Calculated properties

| compound | theory | remark | std. dev. over samples of the +1/-1 transition energy level, most stable site for each charge [eV] |
|---|---|---|---|
| interstitial H in amorphous In2O3 (in cells of 150 atoms) | HSE06 (relaxed in HSE06) | a learned potential made the glass; not checked against measurements; the RPA puts such levels lower in energy; some of its traps are shallow in r2SCAN, and may ionise in a larger cell | 0.30 |